First-principles data

[PBEsol on r2SCAN+rVV10 geometries] short-circuited ZrB2(0001)/Al0.67Sc0.33N(0001)/ZrB2(0001) capacitor with a wurtzite film and B-terminated electrodes, 8 cation layers thick, ordered alloy with zigzag minority-cation chains, AlB2-type ZrB2 strained to match the film, abrupt interfaces, single domain (remark: not checked against measurements): out-of-plane electric field in the film (negative if it opposes the polarization) = 5.9 MV/cm
[PBEsol on r2SCAN+rVV10 geometries] ferroelectric Pca2_1 Hf0.5Zr0.5O2(001) film sandwiched between Al(111) electrodes under short-circuit conditions, 8-cation-layer film, cation-ordered, fcc Al electrodes strained to the film's lattice, monodomain, sharp interfaces, polarization referenced to the cubic fluorite phase (remark: not checked against measurements; the electrode is strained by up to 6.9%): out-of-plane electric field in the film (negative if it opposes the polarization) = 0.1 MV/cm
[r2SCAN+rVV10] short-circuited Pt(001)/PbTiO3(001)/Pt(001) capacitor with a tetragonal P4mm film, 17 cation planes thick, ending in PbO, fcc Pt strained to fit the film, abrupt single-domain model, with Ca in place of all the outermost cations at its top interface, polarized away from the top interface (remark: not checked against measurements): out-of-plane electric field in the film (negative if it opposes the polarization) = -1.7 MV/cm
[TASK on r2SCAN+rVV10 geometries] a shorted capacitor of polar (Pca21) ZrO2 (111) between W-ended WN(0001) electrodes, 6 cation planes thick, NiAs-type WN strained to fit the film, abrupt single-domain model, polarization counted from cubic fluorite (remark: not checked against measurements): out-of-plane electric field in the film (negative if it opposes the polarization) = 4.5 MV/cm
[r2SCAN+rVV10] short-circuited NiSi2(001)/HfO2(001)/NiSi2(001) capacitor with a ferroelectric Pca2_1 film and Si-terminated electrodes, single-domain film of 8 cation layers, abrupt interfaces, fluorite NiSi2 coherently strained to the film, cubic fluorite as the polarization reference (remark: not checked against measurements; the electrode is strained by up to 6.7%; an electrode reconstructed): out-of-plane electric field in the film (negative if it opposes the polarization) = -1.7 MV/cm
[r2SCAN+rVV10] short-circuited VN(111)/Hf0.5Zr0.5O2(111)/VN(111) capacitor with a ferroelectric Pca2_1 film and N-terminated electrodes, 6 cation monolayers, chemically ordered, rocksalt VN epitaxially strained to the ferroelectric, atomically sharp interfaces, monodomain, P referenced to the Fm-3m fluorite phase (remark: not checked against measurements; the electrode is strained by up to 6.9%; an electrode reconstructed): out-of-plane electric field in the film (negative if it opposes the polarization) = -1.0 MV/cm
[PBEsol in Quantum ESPRESSO on r2SCAN+rVV10 geometries] short-circuited ZrN(111)/Al0.67Sc0.33N(0001)/ZrN(111) capacitor with a wurtzite film and Zr-terminated electrodes, idealized single-domain stack with sharp interfaces, film of 8 cation planes with minority cations ordered in zigzag chains, its in-plane lattice imposed on ZrN (NaCl prototype) (remark: not checked against measurements; a band edge may be pinned at the Fermi level): out-of-plane electric field in the film (negative if it opposes the polarization) = -2.3 MV/cm
[LDA on r2SCAN+rVV10 geometries] short-circuited TiB2(0001)/AlN(0001)/TiB2(0001) capacitor with a wurtzite film and Ti-terminated electrodes, single-domain film of 8 cation layers, abrupt interfaces, AlB2-type TiB2 coherently strained to the film (remark: not checked against measurements): out-of-plane electric field in the film (negative if it opposes the polarization) = 10.6 MV/cm
[PBEsol on r2SCAN+rVV10 geometries] a shorted capacitor of wurtzite Al0.67Sc0.33N (0001) between Rh(111) electrodes, 8 cation planes thick, ordered alloy with zigzag chains of the rarer cation, fcc Rh strained to fit the film, abrupt single-domain model (remark: not checked against measurements): out-of-plane electric field in the film (negative if it opposes the polarization) = 0.5 MV/cm
[r2SCAN+rVV10] CoAl(110)/wz-GaN(0001)/CoAl(110) stack in short circuit, single-domain film of 8 cation layers, abrupt interfaces, CsCl-type CoAl coherently strained to the film (remark: not checked against measurements; sensitive to spin): out-of-plane electric field in the film (negative if it opposes the polarization) = 4.7 MV/cm
[LDA on r2SCAN+rVV10 geometries] ferroelectric Pca2_1 Hf0.5Zr0.5O2(001) film sandwiched between W(110) electrodes under short-circuit conditions, 8 cation planes thick, ordered alloy, bcc W strained to fit the film, abrupt single-domain model, polarization counted from cubic fluorite, with 1/6 O removed for each outermost cation at its top interface, polarized away from the top interface (remark: not checked against measurements): out-of-plane electric field in the film (negative if it opposes the polarization) = 1.6 MV/cm
[LDA on r2SCAN+rVV10 geometries] a shorted capacitor of polar (Pca21) Hf0.5Zr0.5O2 (111) between Ru(0001) electrodes, 10 cation planes thick, ordered alloy, hcp Ru strained to fit the film, abrupt single-domain model, polarization counted from cubic fluorite (remark: not checked against measurements): out-of-plane electric field in the film (negative if it opposes the polarization) = 0.8 MV/cm
[TASK on r2SCAN+rVV10 geometries] a shorted capacitor of tetragonal (P4mm) BaTiO3 (001) between SrO-ended SrRuO3(001) electrodes, 13 cation planes thick, ending in TiO2, cubic perovskite SrRuO3 strained to fit the film, abrupt single-domain model (remark: not checked against measurements): out-of-plane electric field in the film (negative if it opposes the polarization) = -2.5 MV/cm
[PBEsol on r2SCAN+rVV10 geometries] short-circuited TiN(111)/Al0.67Sc0.33N(0001)/TiN(111) capacitor with a wurtzite film and Ti-terminated electrodes, 8 cation planes thick, ordered alloy with zigzag chains of the rarer cation, rock-salt TiN strained to fit the film, abrupt single-domain model, with 1 N added for each outermost cation at its top interface, polarized away from the top interface (remark: not checked against measurements; the electrode is strained by up to 5.6%; an electrode reconstructed): out-of-plane electric field in the film (negative if it opposes the polarization) = -2.6 MV/cm
[r2SCAN+rVV10] a shorted capacitor of wurtzite AlN (0001) between Ag(111) electrodes, 8 cation planes thick, fcc Ag strained to fit the film, abrupt single-domain model (remark: not checked against measurements; the electrode is strained by up to 5.3%; an electrode reconstructed): out-of-plane electric field in the film (negative if it opposes the polarization) = -7.4 MV/cm
[LDA on r2SCAN+rVV10 geometries] ferroelectric Pca2_1 Hf0.5Zr0.5O2(001) film sandwiched between Mo(110) electrodes under short-circuit conditions, 8 cation monolayers, ordered alloy, bcc Mo epitaxially strained to the film, abrupt interfaces, single domain, cubic fluorite reference for P, modified top interface (outermost cations all Y, 1/2 O vacancies per outermost cation), P directed from the top electrode into the film (remark: not checked against measurements): out-of-plane electric field in the film (negative if it opposes the polarization) = -8.8 MV/cm
[RPBE on r2SCAN+rVV10 geometries] a shorted capacitor of tetragonal (P4mm) PbTiO3 (001) between RuO2-ended SrRuO3(001) electrodes, 9 cation planes thick, ending in PbO, cubic perovskite SrRuO3 strained to fit the film, abrupt single-domain model (remark: not checked against measurements; the film is so thin that its interfaces distort its middle; a band edge may be pinned at the Fermi level): out-of-plane electric field in the film (negative if it opposes the polarization) = -3.6 MV/cm
[TASK on r2SCAN+rVV10 geometries] shorted ferroelectric capacitor with P4mm KNbO3(001) meeting the terminal Rh plane of RhAl(001) at both interfaces, t_FE = 17 cation layers, KO-terminated, RhAl (CsCl type) strained to the FE lattice, sharp interfaces, single domain (remark: not checked against measurements; the electrode is strained by up to 5.6%; carriers spilled into the film in r2SCAN+rVV10, so barriers and fields reflect a pinned band edge, not the interface): out-of-plane electric field in the film (negative if it opposes the polarization) = -3.2 MV/cm
[r2SCAN+rVV10] ferroelectric Pca2_1 ZrO2(111) film sandwiched between Ru(0001) electrodes under short-circuit conditions, 6 cation layers thick, hcp Ru strained to match the film, abrupt interfaces, single domain, polarization relative to cubic fluorite (remark: not checked against measurements): out-of-plane electric field in the film (negative if it opposes the polarization) = 1.5 MV/cm
[PBEsol on r2SCAN+rVV10 geometries] (001)-oriented polar orthorhombic ZrO2 (space group Pca2_1) between short-circuited tantalum-terminated TaC(111) electrodes, single-domain slab with 8 cation planes, rock-salt-structured TaC strained to match it, abrupt contacts, P = 0 for cubic fluorite (remark: not checked against measurements): out-of-plane electric field in the film (negative if it opposes the polarization) = 3.0 MV/cm
[LDA on r2SCAN+rVV10 geometries] short-circuited Rh(001)/BaTiO3(001)/Rh(001) capacitor with a tetragonal P4mm film, 17 cation planes thick, ending in BaO, fcc Rh strained to fit the film, abrupt single-domain model (remark: not checked against measurements; a band edge may be pinned at the Fermi level): out-of-plane electric field in the film (negative if it opposes the polarization) = 1.0 MV/cm
[RPBE on r2SCAN+rVV10 geometries] short-circuited V(001)/BaTiO3(001)/V(001) capacitor with a tetragonal P4mm film, 16 cation planes thick, ending in TiO2 below and BaO above, bcc V strained to fit the film, abrupt single-domain model, polarized away from the top interface (remark: not checked against measurements; the electrode is strained by up to 5.9%; carriers spilled into the film in r2SCAN+rVV10, so barriers and fields reflect a pinned band edge, not the interface): out-of-plane electric field in the film (negative if it opposes the polarization) = 1.1 MV/cm
[PBEsol on r2SCAN+rVV10 geometries] P4mm PbTiO3(001) ferroelectric capacitor with MoO2-terminated SrMoO3(001) top and bottom electrodes in short circuit, 17 cation-containing layers, PbO facing the electrodes, cubic SrMoO3 perovskite strained into registry with the film, atomically abrupt, monodomain (remark: not checked against measurements; sensitive to the k-mesh; carriers spilled into the film in r2SCAN+rVV10, so barriers and fields reflect a pinned band edge, not the interface): out-of-plane electric field in the film (negative if it opposes the polarization) = -2.6 MV/cm
[LDA on r2SCAN+rVV10 geometries] short-circuited MoN(0001)/GaN(0001)/MoN(0001) capacitor with a wurtzite film and N-terminated electrodes, single-domain film of 8 cation layers, abrupt interfaces, NiAs-type MoN coherently strained to the film (remark: not checked against measurements; an electrode reconstructed; carriers spilled into the film in r2SCAN+rVV10, so barriers and fields reflect a pinned band edge, not the interface): out-of-plane electric field in the film (negative if it opposes the polarization) = 11.9 MV/cm